First-principles data

Cu4CaP2 in #136 by r2SCAN → plasma frequency 3.1 eV, RMS Fermi speed 0.56 ×10⁶ m/s, logarithmic average phonon frequency ω_log 20 meV, coupling-weighted RMS phonon energy 25 meV, Eliashberg function moment 2∫ω α²F(ω) dω 81 meV², phonon energy at which the cumulative electron-phonon coupling λ(ω) reaches half its total 19 meV
BaV3O8 in P21/m by r2SCAN+U → linear strain along a (%) per 1% increase in volume 0.32, percent change in lattice parameter b per 1% change in volume 0.12, percentage change in lattice constant c for a volume change of 1% 0.58